DFT results

Compound & Symmetry & Theory & Quadrupole coupling size (Mg) [MHz] & Highest NQR line (Mg) [MHz] \\
\hline
Sr$_2$MgIr$_3$As$_4$ & P$\bar{4}$m2, No. 115 & r2SCAN & 1.50 & 0.450 \\